## LiTlBi₂O₆ [R3, #146]
r2SCAN results
electric field gradient V_zz at Li: 0.103 ×10²¹ V/m²
electric field gradient asymmetry η at the lithium nucleus: 0.00
modulus of the lithium nuclear quadrupole coupling e²Qq/h: 0.100 MHz
highest pure quadrupole resonance frequency of lithium: 0.050 MHz
electric field gradient V_zz at Tl: 15.8 ×10²¹ V/m²
electric field gradient asymmetry η at the thallium nucleus: 0.00

## La₂Pt₄Ge₃As [P4̄m2, #115]
r2SCAN results
electric field gradient V_zz at La: -2.50 ×10²¹ V/m²
electric field gradient asymmetry η at the lanthanum nucleus: 0.35
modulus of the lanthanum nuclear quadrupole coupling e²Qq/h: 12.4 MHz
highest pure quadrupole resonance frequency of lanthanum: 2.63 MHz
electric field gradient V_zz at As: -6.82 ×10²¹ V/m²
electric field gradient asymmetry η at the arsenic nucleus: 0.00

## PaTe₂Cl₂ [C2/m, #12]
r2SCAN+rVV10 results
electric field gradient V_zz at Cl: 5.05 ×10²¹ V/m²
electric field gradient asymmetry η at the chlorine nucleus: 0.82
modulus of the chlorine nuclear quadrupole coupling e²Qq/h: 9.98 MHz
highest pure quadrupole resonance frequency of chlorine: 5.53 MHz

## RaClF [P4/nmm, #129]
r2SCAN+rVV10 results
electric field gradient V_zz at F: 0.019 ×10²¹ V/m²
electric field gradient asymmetry η at the fluorine nucleus: 0.00

## La3AgAl3 [C2/m]
r2SCAN results
electric field gradient V_zz at Ag: -3.55 ×10²¹ V/m²
electric field gradient asymmetry η at the silver nucleus: 0.36

## Ga₂Po₅ [I4/m, #87]
r2SCAN+rVV10 results
electric field gradient V_zz at Ga: -0.38 ×10²¹ V/m²
electric field gradient asymmetry η at the gallium nucleus: 0.00
modulus of the gallium nuclear quadrupole coupling e²Qq/h: 1.57 MHz
highest pure quadrupole resonance frequency of gallium: 0.786 MHz

## ThCr2Ge2 [I4/mmm]
r2SCAN results
electric field gradient V_zz at Th: -4.57 ×10²¹ V/m²
electric field gradient asymmetry η at the thorium nucleus: 0.00
modulus of the thorium nuclear quadrupole coupling e²Qq/h: 343 MHz
highest pure quadrupole resonance frequency of thorium: 103 MHz
electric field gradient V_zz at Cr: 1.66 ×10²¹ V/m²
electric field gradient asymmetry η at the chromium nucleus: 0.00

## Nd₃TaO₇ [Cmcm, #63]
r2SCAN results
electric field gradient V_zz at Ta: 12.9 ×10²¹ V/m²
electric field gradient asymmetry η at the tantalum nucleus: 0.78
modulus of the tantalum nuclear quadrupole coupling e²Qq/h: 988 MHz
highest pure quadrupole resonance frequency of tantalum: 198 MHz

## RhPt₃Sn₂ [Pmc2₁, #26]
r2SCAN results
electric field gradient V_zz at Rh: -4.49 ×10²¹ V/m²
electric field gradient asymmetry η at the rhodium nucleus: 0.96

## CoRh₃As₄ [Pm, #6]
r2SCAN results
electric field gradient V_zz at Co: 2.33 ×10²¹ V/m²
electric field gradient asymmetry η at the cobalt nucleus: 0.63
modulus of the cobalt nuclear quadrupole coupling e²Qq/h: 23.7 MHz
highest pure quadrupole resonance frequency of cobalt: 4.86 MHz

## Mg₁₆GaAl₁₂ [R3m, #160]
r2SCAN results
electric field gradient V_zz at Ga: -3.04 ×10²¹ V/m²
electric field gradient asymmetry η at the gallium nucleus: 0.00
modulus of the gallium nuclear quadrupole coupling e²Qq/h: 12.6 MHz
highest pure quadrupole resonance frequency of gallium: 6.28 MHz

## TaWZn₄ [F4̄3m, #216]
r2SCAN results
electric field gradient V_zz at Ta: 0.00 ×10²¹ V/m²
electric field gradient V_zz at W: 0.00 ×10²¹ V/m²
electric field gradient V_zz at Zn: 2.90 ×10²¹ V/m²
electric field gradient asymmetry η at the zinc nucleus: 0.00
modulus of the zinc nuclear quadrupole coupling e²Qq/h: 8.56 MHz
highest pure quadrupole resonance frequency of zinc: 2.57 MHz

## RbPb₂InCl₈ [P2/m, #10]
r2SCAN+rVV10 results
electric field gradient V_zz at In: 2.68 ×10²¹ V/m²
electric field gradient asymmetry η at the indium nucleus: 0.29
modulus of the indium nuclear quadrupole coupling e²Qq/h: 50.1 MHz
highest pure quadrupole resonance frequency of indium: 8.29 MHz

## Sr₅Cu₂N₄ [P4/ncc, #130]
r2SCAN results
electric field gradient V_zz at Cu: -12.8 ×10²¹ V/m²
electric field gradient asymmetry η at the copper nucleus: 0.08
modulus of the copper nuclear quadrupole coupling e²Qq/h: 68.2 MHz
highest pure quadrupole resonance frequency of copper: 34.1 MHz
electric field gradient V_zz at N: -2.18 ×10²¹ V/m²
electric field gradient asymmetry η at the nitrogen nucleus: 0.43

## Cs₅P₂I₂ [Cmce, #64]
r2SCAN+rVV10 results
electric field gradient V_zz at P: -8.15 ×10²¹ V/m²
electric field gradient asymmetry η at the phosphorus nucleus: 0.22
electric field gradient V_zz at I: 3.67 ×10²¹ V/m²
electric field gradient asymmetry η at the iodine nucleus: 0.02
modulus of the iodine nuclear quadrupole coupling e²Qq/h: 61.0 MHz
highest pure quadrupole resonance frequency of iodine: 18.3 MHz

## C13H9Cl2NO3S [P-1]
r2SCAN+rVV10 results
electric field gradient V_zz at N: -8.33 ×10²¹ V/m²
electric field gradient asymmetry η at the nitrogen nucleus: 0.45
modulus of the nitrogen nuclear quadrupole coupling e²Qq/h: 4.12 MHz
highest pure quadrupole resonance frequency of nitrogen: 3.55 MHz
electric field gradient V_zz at S: 5.74 ×10²¹ V/m²
electric field gradient asymmetry η at the sulfur nucleus: 0.14